Calculated properties

Mg$_2$ScAl$_5$Te$_5$S$_6$ in R$\bar{3}$m, No. 166 | HSE06+D3 | calculated band gap 2.70 eV
Cs$_4$MgCd$_5$Te$_2$S$_6$ in P2$_1$, No. 4 | HSE | calculated E$_g$^dir 2.98 eV | calculated E$_g$ (with SOC) 2.86 eV
Tl3BiI6 in P21/c | r2SCAN+rVV10 | modulus of elasticity in shear 7 GPa | elastic modulus 19 GPa
SbO$_2$F in P2$_1$/c, No. 14, germanium atom occupying an antimony lattice site (GeSb) | r2SCAN+rVV10, against HSE06's band edges | depth of the impurity acceptor level above the top of the valence band 1.67 eV | deepest defect level measured from the nearest band edge 1.63 eV
K2HgTe in P4/mmm | G0W0 from r2SCAN (with r2SCAN's spin-orbit coupling added) | calculated direct QP gap (G₀W₀+SOC) 2.19 eV | calculated G₀W₀+SOC gap difference E$_g$(direct) − E$_g$(fundamental) 0.11 eV
Sc$_4$V$_7$C$_9$ in Cm, No. 8 | r²SCAN | bulk modulus B 194 GPa
CuTi4S8 in F-43m, (100) surface | r²SCAN | work function φ 5.27 eV
AlF3 in Pm-3m, (210) surface | r²SCAN | ionization energy 9.95 eV
LiSbSeS in Pnma, No. 62 | r2SCAN+rVV10 | mass density 4.26 g/cm3 | E$_{compound}$ − E$_{competing}$ phases 23 meV per atom | cohesive energy per atom 3.29 eV per atom
MnSc$_4$Cr$_5$ReO$_{28}$ in P1, No. 1 | r2SCAN+rVV10 | V/N 15.6 Å^3/atom
Pt7AuO15F in P31, (0001) surface | r²SCAN | surface energy σ 1.09 J m-2
Cs$_2$AsTe$_3$ in P2$_1$/c, No. 14 | G0W0 from r2SCAN (with r2SCAN's spin-orbit coupling added) | calculated direct QP gap (G₀W₀+SOC) 1.82 eV | calculated G₀W₀+SOC gap difference E$_g$(direct) − E$_g$(fundamental) 0.09 eV